Calculated properties

ScCoAl2 (Fm-3m) | r2SCAN | volume per atom: 14.7 Å³/atom
LaB2N3 (No. 36) | r2SCAN | formation energy ΔEcp relative to the most competing phases: 29 meV atom⁻¹